{"compound": "BeP₂", "space_group": "P2₁/c, monoclinic", "method": "r²SCAN", "static dielectric constant": 9}
{"compound": "VSbO₄", "space_group": "I4₁md, tetragonal", "method": "r2SCAN+U and HSE06", "static dielectric constant": 12}